Simulation summary

Q: What does DD-r2SCANH with spin-orbit coupling give for O1 P1 Y1 Zn1 (R-3m)?
A: The computed electronic band gap is 2.2 eV.